{"compound": "Pb4SiGe7", "space_group": "P3m1", "method": "DFT-PBEsol", "remark": "doubtful: it includes the strain energy of another functional's geometry", "PbGe2–PbSi2 mixing energy (P-6m2 endmembers as reference) [meV/atom]": 2.321}